Calculations on Li<sub>8</sub>HfO<sub>6</sub> in R-3 with PBE yield a lattice constant a of 5.492 Å, a lattice constant c of 15.48 Å, a density of 4.065 g/cm³, a mean distance to the nearest neighbour of 1.942 Å, a shortest distance from O to its first shell of neighbours of 1.895 Å and a longest distance from O to its first shell of neighbours of 2.139 Å.
With PBE+U, we obtain for Co<sub>7</sub>ZnO<sub>8</sub> in Cm a lattice constant a of 11.30 Å, a lattice constant b of 6.547 Å, a lattice constant c of 5.274 Å and a β of the conventional cell of 90.00 °.
With PBE, we obtain for alpha-WO<sub>3</sub> in P4/nmm (biaxial ε<sub>∥</sub> = -2%, (110) plane) a lattice constant a of 5.296 Å, a lattice constant c of 3.918 Å, a density of 7.008 g/cm³, a mean distance to the nearest neighbour of 1.822 Å and a longest distance from W to its first shell of neighbours of 1.912 Å. As measured, unstrained WO3 (P21/c) has a density of 7.27 g/cm³. As measured, unstrained WO3 (α (tetragonal), P4/nmm) has a = 5.25, c = 3.915 Å (phase stable 720 to 900 C).
With PBEsol, we obtain for Ga<sub>2</sub>AlN<sub>3</sub> in P3m1 (+2.4% uniaxial strain parallel to [0001]) a lattice constant a of 3.140 Å, a lattice constant c of 7.904 Å, a density of 5.129 g/cm³, a mean distance to the nearest neighbour of 1.930 Å, a shortest distance from Ga to its first shell of neighbours of 1.943 Å and a longest distance from Ga to its first shell of neighbours of 1.987 Å.
With PBE+U, we obtain for SbFeO<sub>3</sub> in R3c a lattice constant a of 5.671 Å and a lattice constant c of 14.51 Å.
With PBEsol, we obtain for Bi in P4/nmm (at a pressure of 2 GPa) (remark: doubtful: the cell may not be fully relaxed) a lattice constant a of 4.477 Å, a lattice constant c of 3.202 Å, a density of 10.81 g/cm³, a longest distance from Bi to its first shell of neighbours of 3.202 Å and a change in volume of -3.519 %. Experimentally, Bi (A7, R-3m) at ambient pressure has a density of 9.8 g/cm³ (293 K).
Calculations on NiAs-type TiS (+1% uniaxial strain parallel to [0001]) with PBE yield a lattice constant a of 3.248 Å, a lattice constant c of 6.529 Å, a density of 4.451 g/cm³, a mean distance to the nearest neighbour of 2.486 Å, a shortest distance from Ti to its first shell of neighbours of 2.486 Å and a longest distance from Ti to its first shell of neighbours of 2.486 Å. Measurements on unstrained TiS (NiAs type, P63/mmc) find a = 3.299, c = 6.38 Å. Measurements on unstrained TiS (hexagonal, P63/mmc) find a density of 4.46 g/cm³ (theoretical density).
Calculations on Sr<sub>13</sub>Co<sub>2</sub>Al<sub>12</sub> in C2/m with PBE yield a lattice constant a of 16.18 Å, a lattice constant b of 10.30 Å, a lattice constant c of 10.03 Å and a β of the conventional cell of 109.2 °.